Computed values

rev-vdW-DF2//r2SCAN+rVV10 gives I adsorbed on clean Rh(100), coverage 7.0 nm⁻² (surface unit cell of 1.15 nm²) (remark: r2SCAN+rVV10 missed its lab check on level shifts; r2SCAN+rVV10's magnetism here may be an artefact) a work function of 3.93 eV and a Φ(modified) − Φ(unmodified) of -1.45 eV.
r2SCAN molecular dynamics gives the recoil ejection of Al(OH) from the surface of hydroxylated α-Al2O3(0001), with 5.1 terminal OH and 5.1 bridging OH per nm² (14.98 eV of recoil energy imparted along the outward normal to the entire Al(OH) moiety, attached via 3 Al–O bonds with its Al lying 2.31 Å beneath the topmost atom, 1.37 nm² simulation cell, 0 K, single run) a sum of the sphere-projected local magnetic moments on the Al(OH) at 6.62 fs of 0.00 Bohr magnetons, a sum of the sphere-projected local magnetic moments on the Al(OH) at 13.56 fs of 0.00 Bohr magnetons, a sum of the sphere-projected local magnetic moments on the Al(OH) at 23.37 fs of 0.00 Bohr magnetons, a sum of the sphere-projected local magnetic moments on the Al(OH) at 35.37 fs of 0.37 Bohr magnetons, a sum of the sphere-projected local magnetic moments on the Al(OH) at 54.87 fs of 0.32 Bohr magnetons and a sum of the sphere-projected local magnetic moments on the Al(OH) at 80.32 fs of 0.14 Bohr magnetons.
LAK on r2SCAN geometries gives Bi-doped Si₃Ge (P-4m2, 1.56% of Ge sites substituted, 1.9×10²⁰ cm⁻³) (neutral dopants arranged periodically in an ordered alloy, fixed undoped r2SCAN cell, without spin-orbit interaction) (remark: the same calculation in HSE06 missed its lab check) a c-axis optical effective mass of the undoped host at the same electron density in the rigid-band approximation of 0.315 m_e and a conductivity effective mass perpendicular to c (pristine host, rigid-band model, same electron density) of 0.557 m_e.
HSE06 gives Pt at an interstitial site (Ptᵢ) in zinc-blende Ge₀.₅Si₀.₅ (ordered structure, neutral charge state) (remark: from a small supercell, whose images affect the defect strongly; rough, as an atom is too loosely held to be harmonic) a smallest eigenvalue of the on-site force-constant matrix of Pt of 1.8 eV/Å², a Pt self-force constant in the principal direction of intermediate stiffness of 9.9 eV/Å² and a maximum principal value of the onsite force-constant tensor Φ_ii of the platinum atom of 9.9 eV/Å².
r²SCAN gives an O vacancy near the interface of amorphous Al2O3 on ZnO(11-20) (2.3 Å into the ZnO from interface 1, at a site bonded to 4 Zn) (remark: one site in one model; one charge is only metastable; the same calculation in HSE06 missed its lab check) an ε(+2/+1) − E_VBM, ZnO of 1.48 eV.
r2SCAN+rVV10 gives the band of the antisymmetric deformation of GeH3 bonded to Ge (2 modes per cell) at the reacting site after the step Ge2H6(g) → Ge2H5* + H* (at the two atoms of one dimer (bare Si and bare Ge)) on (001) face of silicon (2×1 structure, rest of the surface covered with H) (2.4 nm² supercell) (remark: the product may have lower forms) a lower end of the band's harmonic frequency range of 877 1/cm and a highest harmonic normal-mode frequency within the band of 883 1/cm.
HSE06 (partly with r2SCAN force constants) + T-matrix and Boltzmann transport gives interstitial As in monoclinic HfO2 (P21/c) (charge +3, no free-carrier scattering, 1e20 defects/cm³, 300 K, relaxation-time approximation) (remark: the same calculation in r2SCAN missed its lab check on dopants that give free carriers; the defect's scattering is probably a little low; the host's anharmonic force constants fit less well than usual) a frequency below which phonons contribute 50% of κ_L of 1.9 THz and a phonon mean free path Λ corresponding to a normalized cumulative thermal conductivity of 50% of 42 nm.
r²SCAN gives TaAl3 (I4/mmm) (D022 structure, in shear on (110) along [1-11], other stresses relaxed) (remark: not checked against measurements; approximate; only a few wavevectors were tested) a critical true stress σ_c (phonon instability occurs first) of 15.0 GPa and an engineering shear strain at which the crystal first becomes unstable of 19.4 %.
LAK on r2SCAN geometries predicts that an O atom (bonded to 1 In and 2 Ga at 1.87 to 2.09 Å) in amorphous In-Ga oxide (In:Ga = 1:2) (defect-free, quenched sample 5) (remark: such values missed their lab check; a learned potential made the glass) has a C_Q(¹⁷O) of 3.74 MHz.
DD-RSH-CAM predicts that Pt at an interstitial site (Ptᵢ) in ordered Mg₀.₇₅Cd₀.₂₅Te (P4̄3m, #215) (atomically ordered alloy) (remark: a lower state may be missing; a charge may not be stable; this method missed its lab check) has a highest stable charge state of 2 e and a lowest value of q among the stable charge states of -2 e.
RPBE//rev-vdW-DF2 gives H loss from cyclic CH(CH₂CH₃)CH₂CH₂CH₂CH₂* to cyclic C(CH₂CH₃)CH₂CH₂CH₂CH₂* and adsorbed H on Al-terminated Ni₂Al₃(101̄1) an apparent activation energy relative to the gas-phase reactant of 2.13 eV.
r2SCAN with semicore states predicts that a Ga atom (bonded to 4 O at 1.81 to 1.87 Å) (the 4th highest in coupling of 4 such) in amorphous Ga-Zn-O with Ga:Zn = 2:1 (sample 6, generated by quenching, no defect introduced) (remark: such values missed their lab check; a learned potential made the glass) has a ⁷¹Ga quadrupole coupling C_Q (eQV_zz/h) of -16.4 MHz.
r2SCAN+rVV10 on r2SCAN geometries predicts that decohesion at a (001) layer of nitrogen atoms substituting for silicon in MoSi₂ (I4/mmm, #139) (C11b-type structure, N coverage 2.44 nm⁻² (1 per 4 in-plane primitive cells), neutral supercell, cut across a 1.33 Å interplanar gap, both faces Si-terminated) (remark: not checked against measurements) has a change in unrelaxed cleavage energy per N atom with respect to the pristine crystal of -2.57 eV, an ideal cleavage strength (rigid separation, estimated at the opening where the r2SCAN stress peaks) of 30.6 GPa and a relative change in peak traction compared with the pure crystal, estimated at the r2SCAN peak opening of -15.9 %.
LC-ωPBE-D3(BJ)/SMD//B3LYP-D4 gives Br₂ + SiH(OSiH₃)₃ → HBr + SiBr(OSiH₃)₃ (in water) (undissociated solutes at 1 mol L⁻¹ in pure water, no explicit solvent molecules) (remark: checked against only a few measurements) a G(products) − G(reactants) at 25 °C of -206.5 kJ mol⁻¹.
r²SCAN predicts that Tl-substituted InP (F-43m, 3.12% Tl occupancy on the In site, 6.1×10²⁰ cm⁻³) (ordered doping with neutral centers, lattice parameters constrained to undoped r2SCAN+rVV10 values, excluding spin-orbit coupling) (remark: not checked against measurements) has a host-band free-carrier count per dopant of 0.00.
rev-vdW-DF2 predicts that an ordered monolayer of the thiol C12H10S (R-SH → RS* + ½ H2, R = biphenyl-4-yl) on bare Al(111) (4.15 molecules per nm², 2 per cell) (remark: not checked against measurements; a thicker slab binds a little more weakly) has a ΔE_rxn per molecule (vs uncoated surface + gas, negative if favourable) of -1.77 eV and a reaction energy per unit area relative to the uncoated surface and gas-phase molecules (negative = favorable) of -7.3 eV/nm².
r²SCAN gives a Zn atom (bonded to 4 O; 3.61 Å from the defect) (the lower in shift of 2 such) at an O vacancy holding two H (charge +2; as one H on metal and a hydroxyl; the missing O was bonded to 3 In and 1 Zn; nearest metals In at 2.1 Å, In at 2.2 Å, Zn at 2.7 Å, In at 2.7 Å and Zn at 2.9 Å) in amorphous In-Ga-Zn oxide (In:Ga:Zn = 3:1:1) (remark: not checked against measurements; a learned potential made the glass; without the cell's charged background, about 0.2 eV higher per unit of positive charge; with the core hole its sign may differ) a Zn 1s binding energy shift without final-state effects, relative to the Zn average in the defect-free film of -0.06 eV and an initial-state Zn 1s core-level binding energy shift relative to the same atom in the defect-free structure of -0.07 eV.
TASK on r2SCAN+rVV10 geometries gives a Pca2_1 Hf₀.₅Zr₀.₅O₂(111) ferroelectric capacitor with Ir(111) electrodes under short-circuit boundary conditions (6 cation planes thick, ordered alloy, fcc Ir strained to fit the film, abrupt single-domain model, polarization counted from cubic fluorite, with 1/2 F added for each outermost cation at its top interface, polarized toward the top interface) (remark: not checked against measurements) an out-of-plane internal field E_int in the film (positive if parallel to the polarization) of 2.1 MV/cm.
transition-state theory on PBEsol gives a single Rh atom adsorbed at the B step edge (triangular microfacet) of Pt(111) (remark: the same calculation in r2SCAN+rVV10 missed its lab check on barriers; functionals disagree on its spin) a k_hop,down per path (T = 25 °C) of 0.81 s⁻¹, a k_hop,down per path (T = 100 °C) of 270 s⁻¹, a k_hop,down per path (T = 250 °C) of 200000 s⁻¹ and a k_hop,down per path (T = 400 °C) of 7.8e+06 s⁻¹.
r²SCAN predicts that an O atom (bonded to 2 In and 1 Ga; 2.74 Å from the defect) at an O vacancy (charge +2; the missing O was bonded to 2 In and 1 Zn; nearest metals Zn at 2.4 Å, Zn at 2.6 Å, In at 2.7 Å, In at 3.0 Å and In at 3.1 Å) in amorphous In-Ga-Zn oxide (In:Ga:Zn = 2:1:3) (remark: such values missed their lab check; a learned potential made the glass; the sign means little, as η is near 1) has a C_Q(¹⁷O) of 4.85 MHz and a quadrupole asymmetry parameter η of 0.99.
r²SCAN predicts that a Ga atom (bonded to 4 O; 3.96 Å from the defect) at an O vacancy holding one H (charge +1; as H on metal; the missing O was bonded to 1 In and 2 Zn; nearest metals Zn at 1.9 Å, Zn at 2.0 Å, In at 2.1 Å, In at 3.3 Å and Ga at 3.4 Å) in amorphous oxide with a metal composition of In:Ga:Zn = 3:1:2 (remark: not checked against measurements; a learned potential made the glass; without the cell's charged background, about 0.2 eV higher per unit of positive charge; with the core hole its sign may differ) has a Ga 1s binding energy shift without final-state effects, relative to the Ga average in the defect-free film of 0.22 eV and an initial-state Ga 1s core-level binding energy shift relative to the same atom in the defect-free structure of 0.10 eV.
PBEsol gives the fcc Cu Σ5(310)[001] symmetric tilt grain boundary with substitutional Cl (0.20 nm² of boundary per Cl atom, tensile test along the boundary normal at T = 0 K, in-plane lattice constants held fixed, 40-site bicrystal, shortest in-plane dimension 3.6 Å, boundary separation 12 Å) (remark: not checked against measurements; a rearranged structure's, as its atoms slid first; usually a few % past an instability) a maximum normal stress in a first-principles tensile test of 11.6 GPa.
r2SCAN+rVV10 on rescaled rev-vdW-DF2 geometries gives Pd in place of one Co atom 0.1 Å below the Co/Si-terminated CoSi(100) surface (remark: the same calculation in rev-vdW-DF2 missed its lab check on pure metals; the slab may have a lower magnetic state) a segregation energy E_seg with respect to the same type of site at a depth of 4.3 Å (negative if this site is favoured) of -1.47 eV.
HSE06 predicts that Al-site Si near the a-Al₂O₃/a-SiO₂ interface (4.9 Å into the amorphous Al2O3 from interface 2, at a site bonded to 5 O, Fermi level at the VBM of amorphous Al2O3, against Si and fcc Al) (remark: one site in one model; a hybrid's energy for a metal is a doubtful reference; not checked against measurements) has a defect formation energy in charge state +3 of -2.13 eV and a defect formation energy in charge state +2 of -1.70 eV.
r²SCAN gives an In atom (bonded to 6 O; 3.47 Å from the defect) at an O vacancy (charge +2; the missing O was bonded to 2 In and 2 Ga; nearest metals Ga at 2.1 Å, In at 2.3 Å, Ga at 2.4 Å, In at 2.7 Å and Ga at 3.3 Å) in amorphous oxide with a metal composition of In:Ga:Zn = 2:3:1 (remark: not checked against measurements; a learned potential made the glass; without the cell's charged background, about 0.2 eV higher per unit of positive charge; with the core hole its sign may differ) an In 1s binding energy shift without final-state effects, relative to the In average in the defect-free film of 0.63 eV and an initial-state In 1s core-level binding energy shift relative to the same atom in the defect-free structure of -0.03 eV.
DD-PBE0 predicts that an O vacancy with one H inside, in amorphous SnZnO (cation ratio Sn:Zn = 1:2) (remark: a learned potential made the glass; not checked against measurements; some of its traps are shallow in r2SCAN, and may ionise in a larger cell) has a transition energy E(+1/-1), standard deviation over sites of 0.35 eV and a site-to-site standard deviation of the +1/-1 thermodynamic transition level, allowing any energy-lowering hop in each charge state of 0.32 eV.
PBEsol on rescaled r2SCAN geometries predicts that the C-H interstitial pair in Mo (Im3̄m, #229) (supercell, N_sites = 108) (remark: not checked against measurements; the interaction reaches far, so further shells and periodic images may matter; only an order of magnitude, with no vibrational entropy) has an equilibrium log₁₀[c_pair/(c_1 c_2)] in dilute solution at 100 °C (c_1 and c_2 for unpaired atoms, all concentrations per host atom) of 1.9 and an equilibrium log₁₀[c_pair/(c_1 c_2)] in dilute solution at 400 °C (c_1 and c_2 for unpaired atoms, all concentrations per host atom) of 1.4.
rev-vdW-DF2//r2SCAN+rVV10 predicts that the etch step *NH + HBr(g) → Br (on 3 Mo) + *NH-H (HBr splitting its H-Br bond; once the site has reacted with 1 HBr) on unmodified β-Mo₂N(001) surface (surface unit cell of 1.44 nm²) (remark: not checked against measurements; its electronic state is in doubt; r2SCAN+rVV10's magnetism here may be an artefact; the surface is metastable, as it has a lower form) has a reaction energy ΔE_r from the isolated reactants to the product of -2.04 eV.
LAK on r2SCAN geometries predicts that Si3Ge (P-4m2) with Tl on 12.5% of the Ge sites (1.5×10²¹ cm⁻³) (ordered alloy, periodic array of neutral dopants, at the undoped r2SCAN lattice, no spin-orbit coupling) (remark: the same calculation in HSE06 missed its lab check) has a calculated doping-induced band gap change between the host-like band edges of -0.324 eV.
PBE0-D3(BJ) on r2SCAN+rVV10 geometries gives the reaction Si-C + HCl → Si-Cl + H-C of one molecule with one Si-C bond in SiOCN glass (H atomic fraction 11%, model stoichiometry Si₄₀O₄₀N₁₈C₁₀H₁₄) (attacked site SiO_2N_1C_1, representative 1.88 Å bond, leaving C bound to 4 Si at 105°, 111° and 122° to it) (remark: the same calculation in r2SCAN+rVV10 missed its lab check on reaction energies; the glass is a bond-switching model) a ΔE_rxn (vs. free molecule + empty glass, negative = favourable) of 0.36 eV.
rev-vdW-DF2//r2SCAN+rVV10 predicts that the reaction 1/2 F2(g) → F(surface) on reconstructed clean C54-TiSi₂(001) after adsorption of 7.7 F per nm² (surface unit cell of 1.57 nm²) (remark: not checked against measurements; a rebuilt layer, which a real surface needn't reach) has a mean energy of reaction for building up this coverage from zero of -4.22 eV and a mean energy change of the reaction on going from 5.1 nm⁻² to this coverage of -3.76 eV.
PBEsol + harmonic transition-state theory on rescaled r2SCAN geometries and vibrations predicts that S hopping between interstitial positions in RhSi (Pnma, #62) (via kick-out of Si by S, along the fastest direction [010], p(S₂) = 1 bar, assuming a dilute solution and no compound formation) (remark: not checked against measurements) has a common logarithm of the permeability coefficient in atoms per metre per second at 100 °C of -37.6, a common logarithm of the permeability coefficient in atoms per metre per second at 400 °C of -13.1 and a common logarithm of the permeability coefficient in atoms per metre per second at 800 °C of -1.6.